CdGaBiSe (R3m) by DFT-PBEsol → mean density of states in a window of roughly ±0.2 eV centred on EF 0.037 states/eV per atom, Voigt–Reuss–Hill shear modulus 18.53 GPa, E_VRH 48.97 GPa, elastic stiffness constant C11 75.06 GPa, elastic stiffness constant C12 33.09 GPa, elastic stiffness constant C13 27.51 GPa
monoclinic V2InO6 (C2/m), +1.5% (001) biaxial strain by DFT-r2SCAN → mean density of states in a window of roughly ±0.2 eV centred on EF 0.269 states/eV per atom, spin polarization around the Fermi energy 100 %, maximum spin magnetic moment on a single atom 0.551 μ_B, elastic strain energy 4.846 meV per atom, average in-plane stress (σxx + σyy)/2 (tensile > 0) 4.560 GPa
tetragonal U3Si, +2.4% (100) biaxial strain by DFT-r2SCAN → mean density of states in a window of roughly ±0.2 eV centred on EF 1.950 states/eV per atom, elastic strain energy 20.19 meV per atom, average in-plane stress (σxx + σyy)/2 (tensile > 0) 6.828 GPa
NiSe2 (P63/mmc) by r2SCAN+rVV10 → mean density of states in a window of roughly ±0.2 eV centred on EF 0.547 states/eV per atom, E − E_pyrite 129.4 meV per atom
hexagonal Pd2Sn3 (P6_3/mmc), -1.5% (10-10) biaxial strain by DFT-PBEsol → mean density of states in a window of roughly ±0.2 eV centred on EF 0.321 states/eV per atom, elastic strain energy 4.165 meV per atom, average in-plane stress (σxx + σyy)/2 (tensile > 0) -2.010 GPa
A15 Mo3Pt (Pm-3n) by DFT-HSE06 → mean density of states in a window of roughly ±0.2 eV centred on EF 0.573 states/eV per atom
cubic Pt3Al (Pm-3m), +0.8% (110) biaxial strain by DFT (LDA) → mean density of states in a window of roughly ±0.2 eV centred on EF 0.682 states/eV per atom, mean carrier speed at the Fermi energy 3.808 10⁵ m/s, elastic strain energy 2.693 meV per atom, average in-plane stress (σxx + σyy)/2 (tensile > 0) 3.694 GPa
rhombohedral Pt2NiSi3 (R3m) by rev-vdW-DF2 → mean density of states in a window of roughly ±0.2 eV centred on EF 0.391 states/eV per atom